crystal & symmetry & case & functional & remark & calculated E_g [eV] \\
\hline
Ba2FeTaO6 & P4/mmm & -2% biaxial strain in the (001) plane & PBE & not the ground state & 0.00 \\